CaZnSn [P63mc] by HSE06 → D(E) averaged from about 0.4 eV below to about 0.4 eV above E$_{F}$ 0.081 states/eV per atom
(100)-oriented Pt$_{8}$Ge surface [I4/mmm], thickness t = 4.1 Å by PBEsol → D(E) averaged from about 0.2 eV below to about 0.2 eV above E$_{F}$ 2.055 states/eV per atom
YbLuO2Cl2 [P2/m] by MACE-MPA-0 (machine-learned potential) (remark: doubtful: it includes the strain energy of another functional's geometry) → ΔE$_{mix}$ vs. R$\bar{3}$m YbOCl and R$\bar{3}$m LuOCl -19.39 meV/atom
Fe$_{3}$Co$_{2}$Pd$_{4}$Ni$_{3}$ [Pmm2], neutral Pd-on-Co antisite defect (PdCo) (next to 2 Co, 4 Fe and 6 Pd), supercell of 48 atoms by r2SCAN → D(E) averaged from about 0.4 eV below to about 0.4 eV above E$_{F}$ 0.567 states/eV per atom, electron spin polarization in an energy window around E$_{F}$ -52.29 %, total magnetization of the cell 65.7 Bohr magnetons, maximum local spin moment 3.387 Bohr magnetons
Ca$_{2}$Rh$_{6}$B [Fm$\bar{3}$m] by HSE06 → D(E) averaged from about 0.2 eV below to about 0.2 eV above E$_{F}$ 0.490 states/eV per atom
Nb$_{2}$WMo$_{3}$ [Cmmm] by PBEsol → bulk modulus B 254 GPa
(110)-oriented YScAgCu surface [F$\bar{4}$3m], thickness t = 4.8 Å by PBEsol → surface formation energy 1.14 J m⁻²
Nb$_{3}$WSi$_{2}$C$_{6}$ [P3m1], neutral Si-site vacancy (VSi) (site 1 of 2), supercell of 36 atoms by PBEsol → D(E) averaged from about 0.4 eV below to about 0.4 eV above E$_{F}$ 0.456 states/eV per atom